First-principles data

compound	symmetry	system	method	remark	result
tetragonal ordered Mg0.5Cd0.25Zn0.25S	No. 121	F atom occupying a S lattice site (FS), in the growth that favours it most	r²SCAN with HSE06 band edges	-	defect formation energy of the +1 charge state for E_F at the valence band edge -0.76 eV; defect formation energy of the -1 charge state for E_F at the valence band edge 4.68 eV
Ba2Zn3As2O2	I4/mmm	(101) surface, ending in half a plane of ZnO over As, from the bulk band edges	r²SCAN	-	E_vac − E_CBM 3.45 eV
monoclinic lanthanum diarsenide	No. 14	Te atom occupying an As lattice site (TeAs), site 4e at 0.46 0.15 0.67	r²SCAN+rVV10 with HSE06 band edges	-	number of unpaired spins in charge state +1 0.00; number of unpaired spins in charge state 0 1; number of unpaired spins in charge state -1 0.00
Hg3CdS4	I-42m	S on Hg's site, site 2a at 0 0 0	HSE	further charges may be stable	trap level E_t − E_v (4+/3+) 0.01 eV; trap depth E_c − E_t (4+/3+) 0.81 eV; trap level E_t − E_v (3+/2+) 0.14 eV; trap depth E_c − E_t (3+/2+) 0.68 eV; trap level E_t − E_v (2+/+) 0.15 eV; trap depth E_c − E_t (2+/+) 0.67 eV
orthorhombic CuIrSiS4(101)	No. 74	half a layer of Si termination above Cu, from the bulk band edges	HSE	-	VBM depth below vacuum 5.99 eV
monoclinic Zr6Rh2N(20-1)	No. 12	Zr termination above ZrRh	r²SCAN	-	E_surf 1.81 J/m^2
hexagonal diiron silicide(11-20)	No. 189	2 Fe termination above 3 Si	r²SCAN	-	WF 4.15 eV
Cu2SiSe3	Cc	Cu on Si's site, in the growth that favours it most	r²SCAN with HSE06 band edges	further charges may be stable	defect formation energy of the 0 charge state for E_F at the valence band edge 1.30 eV; defect formation energy of the -1 charge state for E_F at the valence band edge 1.54 eV; defect formation energy of the -3 charge state for E_F at the valence band edge 3.70 eV